Computed values

tetragonal P42/nmc Hf₀.₅Zr₀.₅O₂ with Si substituting 6.25% of the cations, epitaxially strained to the (111) plane of the polar phase at -1% biaxial strain, in its own lowest-energy orientation, single Hf₁₅Zr₁₅Si₂O₆₄ SQS by LDA (remark: not checked against measurements; the tetragonal cell is distorted, and is tetragonal only on average) -> smallest pseudocubic lattice constant 5.013 Å, intermediate pseudocubic lattice parameter 5.031 Å, pseudocubic long-axis length 5.144 Å
monoclinic (P21/c) HfO2 with Yb on 12.5% of the cation sites and compensating vacancies on 3.12% of the O sites, stress-free, one quasi-random Hf28Yb4O62 cell by r2SCAN (remark: not checked against measurements) -> one third of the trace of the optical dielectric tensor 4.41
the second transition state in the aqueous cleavage of the Si-Ge bond of SiH2(OH)-Ge(SiH3)3 (a cluster model of SiGe) by water, 3 further explicit waters, in pure water, associative path; at this point: Si-Ge breaks and H transfer by ωB97M-V/SMD//B3LYP-D4 -> Si-Ge Wiberg bond order (bond to the leaving group) 0.18, IAO atomic charge at the Si centre 1.31 e, IAO charge on the leaving Ge -0.58 e
otherwise H-terminated Si(110), reaction SiCl4(g) → SiCl3* + Cl* (dissociative adsorption) at two bonded surface atoms (bare Si and bare Si), 1.25 nm² simulation cell by HSE06-D3(BJ)//r2SCAN+rVV10 with a ωB97M-V cluster correction (remark: r2SCAN+rVV10 missed its lab check on barriers) -> transition-state energy relative to the adsorbed state 0.42 eV, TS energy vs. separated reactants -0.06 eV, reverse barrier 2.30 eV, energetic span δE, max(E_j − E_i) with state j after state i 0.42 eV
reaction NbH3Cp2(g) + 2 SiHCl3(g) + 11/6 H2(g) → NbSi2(s) + CpH(g) + 5/3 CH3CCH(g) + 6 HCl(g) by rev-vdW-DF2 (remark: this method missed its lab check, putting depositions too far uphill) -> electronic reaction energy ΔE_r 6.06 eV, thermodynamic driving force as ΔG of reaction at 200 °C, each gas at 1 bar 3.15 eV, thermodynamic driving force as ΔG of reaction at 300 °C, each gas at 1 bar 2.53 eV, thermodynamic driving force as ΔG of reaction at 400 °C, each gas at 1 bar 1.93 eV
amorphous InGaZnO4, O atom (neighbours Zn at 1.89 Å (which has 4 O), Ga at 1.97 Å (4 O), In at 2.37 Å (6 O), In at 2.37 Å (6 O); 1.89 Å from the defect) at an O vacancy (charge 0; the missing O was bonded to 1 In and 2 Ga; nearest metals Ga at 1.6 Å, Ga at 1.8 Å, In at 2.3 Å, Zn at 2.9 Å and Zn at 3.0 Å), 1 eV broadening, energy scale calibrated to ZnO's measured peak by r2SCAN with half a core hole (remark: such values missed their lab check; a learned potential made the glass) -> O K-edge absorption onset at a cross section of 0.25 Mb 531.14 eV, center of gravity of the O K-edge absorption from 528 to 548 eV 538.48 eV, photon energy of the 1st of 4 absorption maxima at the oxygen K edge 533.6 eV, energy of the 2nd of 4 peaks in the O K-edge XANES 537.4 eV, energy position of peak 3 of 4 in the O K-edge absorption spectrum 540.0 eV, O K-edge XAS peak position (4th of 4 peaks) 546.7 eV
Ti(OiPr)4 adsorbed on bare Cu(111), molecular adsorbate, areal density 0.67 nm⁻² by r2SCAN+rVV10 (remark: this method missed its lab check) -> adsorption energy E_ads (negative = exothermic) -1.86 eV
CaPdPb (P6̄2m), r2SCAN-optimized geometry by r2SCAN+SOC -> ρλ along the a axis at constant λ 26.7 ×10⁻¹⁶ Ω m², ρ₀λ product along c (constant mean free path approximation) 24.6 ×10⁻¹⁶ Ω m², product of bulk resistivity and electron mean free path ρ_0λ (constant λ, conductivity averaged over directions) 26.0 ×10⁻¹⁶ Ω m²
the gas-phase reaction Hf(CF3)(NMe2)3 → Hf(NMe2)3 + CF3 by a collision-limit estimate on PBE0-D3(BJ) (remark: not checked against measurements) -> log10 of an upper bound on the high-pressure rate constant in s⁻¹ at 200 °C -17.8, log10 of an upper bound on the high-pressure rate constant in s⁻¹ at 300 °C -11.3, log10 of an upper bound on the high-pressure rate constant in s⁻¹ at 400 °C -6.8
vacant O site near the boundary between non-crystalline HfO₂ and non-crystalline InGa₃Zn₂O₈, layer: amorphous InGa₃Zn₂O₈, distance from interface 1: 2.5 Å, bonded atoms: 2 Ga + 1 In by HSE06 (remark: one site in one model; one charge is only metastable; the glass itself may hold the carrier; includes a wider rearrangement of the stack; not converged with the cell's size; a lower structure may be missing; this method missed its lab check) -> ε(+2/+1) − E_VBM, a-InGa₃Zn₂O₈ 3.24 eV, CTL (+2/+1) depth below the a-InGa₃Zn₂O₈ CBM -0.38 eV, ε(+2/+1) − E_VBM, a-HfO₂ 2.75 eV, CTL (+2/+1) depth below the a-HfO₂ CBM 2.80 eV
1.85 at.% As-substituted Si (Fd-3m, impurity density 9.2×10²⁰ cm⁻³), without spin-orbit coupling, periodic arrangement of neutral dopant atoms, undoped bulk r2SCAN cell dimensions by TASK on r2SCAN geometries (remark: not checked against measurements) -> calculated intrinsic band gap of the host material 1.024 eV
LiC₆ (P6/mmm) by r2SCAN+SOC (remark: not checked against measurements) -> ρλ along the a axis at constant λ 9.39 ×10⁻¹⁶ Ω m², ρ₀λ product along c (constant mean free path approximation) 40.5 ×10⁻¹⁶ Ω m², orientation-averaged ρ₀λ figure of merit in the constant-mean-free-path approximation 12.6 ×10⁻¹⁶ Ω m²
α-cristobalite SiO2(101) with 4.9 single silanols per nm², etch step (*O)2(*S)SiF + HCl(g) → (*O)2SiClF + *SH (HCl breaking the Si-S back bond; S in place of one of the site's O neighbours), 1.63 nm² cell by r2SCAN+rVV10 (remark: charges from the smooth valence density) -> summed Bader partial charge of the atoms supplied by the gas (transition state) -0.54 e, total QTAIM charge of the gas-derived atoms with the reaction products adsorbed -0.76 e
In-Ga-Zn oxide (amorphous, 3:1:1 metal atomic ratio), In atom (bonded to 5 O; 3.88 Å from the defect) at an O vacancy (charge +2; the missing O was bonded to 2 In and 1 Ga; nearest metals Ga at 1.9 Å, In at 2.2 Å, In at 2.2 Å, In at 3.4 Å and In at 3.8 Å) by HSE06 on r2SCAN geometries (remark: such values missed their lab check, which had only other elements; a learned potential made the glass; includes a lasting rearrangement of the glass) -> ¹¹⁵In quadrupole coupling C_Q (eQV_zz/h) 240 MHz
amorphous Al₂O₃ with 7.2 OH/nm², inhibitor layer of benzotriazole (bound by benzotriazole + OH* → C6H4N3* + H2O), 1.11 nm² periodic slab model by optB88-vdW//r2SCAN+rVV10 (remark: r2SCAN+rVV10 missed its lab check on layers' densities and losses; one patch of a glass that a learned potential made; the slab has a lower form) -> number of molecules per unit area at saturation (until sites run out or further molecules gain over 0.8 eV less than the first) 3.6 molecules per nm²
4H-SiC (P63mc), Au on Si's site, 4H polytype, hexagonal (h) Si site, charge -1, 2 unpaired electrons, no free-carrier scattering, 1e20 defects/cm³ by r2SCAN + T-matrix and Boltzmann transport (remark: this method missed its lab check on dopants that give free carriers; the defect's scattering is probably a little low; leaves out scattering by the defect's spin or reorientation; the force constants are rough; sensitive to a small gap between the defect's levels) -> mean defect-induced phonon scattering rate at 2 THz 190 ns⁻¹, mean defect-induced phonon scattering rate at 3 THz 260 ns⁻¹, mean defect-induced phonon scattering rate at 4 THz 89 ns⁻¹, mean defect-induced phonon scattering rate at 6 THz 240 ns⁻¹, mean defect-induced phonon scattering rate at 8 THz 160 ns⁻¹, mean defect-induced phonon scattering rate at 12 THz 120 ns⁻¹
native oxide of molybdenum, modeled as amorphous MoO₃ with 4.1 OH per nm², inhibitor layer of ethanol (bound by EtOH + OH* → C2H5O* + H2O), 1.46 nm² periodic slab model by HSE06-D3(BJ)//r2SCAN+rVV10 (remark: r2SCAN+rVV10 missed its lab check on layers' densities and losses; one patch of a glass that a learned potential made) -> number of molecules per unit area at saturation (until sites run out or further molecules gain over 0.6 eV less than the first) 3.4 molecules per nm²
W_4 cluster supported on a MoSe₂ monolayer, adsorption only, no surface reaction by r2SCAN+rVV10 (remark: this method missed its lab check; rests on an intact structure that is metastable against reacting with the surface) -> energy of the heaped or upright form less the flat-lying form -0.99 eV
intermediate of the gas-phase abstraction Ta(CH3)3Cl2 + SiH3 → Ta(CH3)3Cl + SiH3Cl, doublet, with both the old and the new bonds by ωB97M-V//ωB97X-D3(BJ) (remark: not checked against measurements; strong spin-orbit coupling is left out) -> relative enthalpy ΔH at 298 K (isolated reactants taken as zero) -24.8 kJ/mol
amorphous HfO2 with 6.7 OH per nm², HfI4 adsorbed on a full inhibitor layer of butanethiol (bound by BuSH + OH* → C4H9S* + H2O; 3.3 per nm²), less one molecule per cell,, 1.19 nm² cell by r2SCAN+rVV10 (remark: one patch of a glass that a learned potential made) -> minimum Hf(molecule)–O(surface) distance 2.09 Å, h(Hf) of the precursor above the uppermost heavy atom of the unperturbed layer 0.2 Å, net Bader charge of the adsorbed molecule 0.00 e
atomic Cl adsorbed on bare tetragonal W2N(001), of the β-Mo2N type, adsorbate loading of 0.68 per nm² by RPBE (remark: the surface is metastable, as it has a lower form) -> d_min(Cl_ads-W_surf) 2.57 Å
SiBr₂⁺ + F + 2e⁻ channel in electron ionization of gaseous SiFBr₂ by r2SCAN-D4//ωB97X-D3(BJ) (remark: not checked against measurements) -> reaction threshold energy from thermochemistry at 0 K 13.87 eV
Sc-doped rutile TiO₂ (3 Sc on Ti sites and 1 on interstitial sites per 16 f.u.), most favorable arrangement found, P1 symmetry, no external stress by HSE06 on r2SCAN+rVV10 geometries (remark: not checked against measurements; the rutile cell can't hold a distortion that may lower it) -> calculated band gap E_g 3.97 eV
MoSi₂(101̄1) surface reaction Si₃H₈* → SiH₃SiHSiH₃* + H* (hexagonal crystal structure, Si-terminated slab) by RPBE//rev-vdW-DF2 (remark: the saddle is mainly another motion than the bond's breaking; the reactant is unbound in this method, so this means little) -> E_a from the adsorbed reactant 0.37 eV
amorphous In-Ga-Zn oxide (In:Ga:Zn = 1:2:1), O atom (bonded to 3 Ga; 3.84 Å from the defect) at interstitial H (charge -1; as a hydroxyl; nearest metals Ga at 2.3 Å, In at 2.4 Å, Ga at 2.6 Å, Zn at 2.6 Å and In at 2.6 Å) by r2SCAN (remark: not checked against measurements; a learned potential made the glass; metals trap two of the electrons, and in HSE06 such forms are almost never as stable as charge +1; includes a lasting rearrangement of the glass; without the cell's charged background, about 0.2 eV higher per unit of positive charge; with the core hole its sign may differ) -> O 1s BE shift (initial state only) vs. mean O BE of the defect-free film 0.41 eV, change in the atom's initial-state O 1s binding energy on introducing the defect -0.25 eV
non-polar orthorhombic (Pbcn) Hf0.5Zr0.5O2 with Sc on 12.5% of the cation sites and Ta on 12.5% of the cation sites, stress-free, one quasi-random Hf12Zr12Sc4Ta4O64 cell by r2SCAN+rVV10 (remark: not checked against measurements) -> smallest pseudocubic lattice constant 4.902 Å, intermediate pseudocubic lattice parameter 5.193 Å, pseudocubic long-axis length 5.698 Å
SOCl2 adsorbed on bare Co(0001), coverage 1.19 per nm², reacted: split into S (on Co), O (on Co) and 2 × Cl (on Co), 1 S-O and 2 S-Cl bonds opened by r2SCAN+rVV10 -> change in nonlocal dispersion energy on adsorption -0.60 eV
cleavage of the Si–O bond by HF in water for the SiF₃-OSi(OSiH₃)₃ cluster model of SiO₂, extra explicit waters: 3, etchant: 1 M, mechanism: associative by ωB97M-V/SMD//B3LYP-D4 (remark: this method missed its lab check) -> electronic energy of the third intermediate (an adduct) with respect to the isolated reactants -85.6 kJ/mol, electronic energy of the fourth transition state relative to the separated reactants (Si-O breaks and H transfer) -50.3 kJ/mol, product complex (PC) electronic energy relative to infinitely separated reactants -66.2 kJ/mol
2H-MoS₂, complex of a hydrogen interstitial defect and a hydrogen interstitial defect (Hᵢ–Hᵢ), 2H polytype, at the measured lattice, charge 0, atom: Mo with 6 S at 2.38 to 2.41 Å, 4.7 Å from the defect by r2SCAN ΔSCF (remark: such values missed their lab check, which had only other elements) -> Mo 3d core-level binding energy shift from the defect-free crystal -0.03 eV, initial-state component of the molybdenum 3d XPS chemical shift, referenced to the defect-free host -0.03 eV, final-state relaxation contribution to the Mo 3d BE shift from the perfect-lattice value 0.00 eV
the gas-phase dissociative electron attachment e⁻ + As(SiH3)3 → As(SiH3)2 + SiH3⁻ by PBE0-D3(BJ)//ωB97X-D3(BJ) (remark: not checked against measurements) -> reaction threshold energy from thermochemistry at 0 K 1.53 eV
Ru (P6₃/mmc), freestanding 0.7 nm thick membrane with (101̄0) surface orientation, made, 6 atomic layers thick, both surfaces Ru-terminated and cut 0.78 Å above the subsurface layer, ordered F overlayer of 8.7 atoms nm⁻² on top, T = 300 K, current in the [0001] direction by r2SCAN (remark: not checked against measurements; magnetic here, unlike the bulk, perhaps spuriously; functionals differ widely on its moments) -> ballistic electrical conductance per unit transverse length 7.86 G₀/nm, ballistic conductance normalised to cross-sectional area 0.866 ×10¹⁵ S/m², ballistic conductance per unit area relative to bulk 0.515, relative conductivity σ/σ_bulk (constant-τ approximation, same τ for both) 0.238, percentage of ballistic conductance carried by majority-spin electrons 53 %, ballistic conductance relative to the clean film along the same crystal direction 0.764
W₅Si₃ (I4/mcm), silicon antisite on the tungsten site (Si_W), Wyckoff position 4b (W) by r2SCAN + defect scattering theory (remark: not checked against measurements; spin-orbit coupling would change it) -> average residual resistivity per at.% over crystal directions, dilute limit 31.6 μΩ cm per at.%, a-axis residual resistivity per atomic percent in the dilute limit 27.9 μΩ cm per at.%, Δρ_0,c per at.% in the dilute limit 39.0 μΩ cm per at.%